DFT results

* Pca2_1 Hf0.5Zr0.5O2 (010) slab in vacuum (6 cation layers), polar axis c, Hf and Zr in alternate planes, 2×1 cell, bare, doped with 1 La for Hf and 1 interstitial H per 53 Å² cell, dopants in the middle layers: r²SCAN+rVV10 (remark: not checked against measurements; the doped film is only metastable; includes a lasting rearrangement of the host) mean CN_eff(La) 7.5, mean distance from La to its bonded neighbours 2.442 Å, average Bader charge on the lanthanum atoms 2.16 e, shortest lanthanum–hydrogen distance 4.62 Å, average change in the vectors between bonded atoms far from any dopant 0.11 Å
* a free-standing (101) film of 6 cation layers cut from tetragonal (P42/nmc) ZrO2, indexed on a 3.6 × 3.6 × 5.2 Å cell, with 2 H2O taken up on each face, doped with 2 La for Zr and 1 O vacancy per 45 Å² cell, dopants in the outermost cation layer: r²SCAN+rVV10 (remark: not checked against measurements; includes a lasting rearrangement of the host) mean CN_eff(La) 6.85, mean distance from La to its bonded neighbours 2.449 Å, average Bader charge on the lanthanum atoms 2.17 e, d_min(La–La) 3.66 Å, smallest separation between lanthanum and a vacant oxygen site 2.63 Å, average change in the vectors between bonded atoms far from any dopant 0.03 Å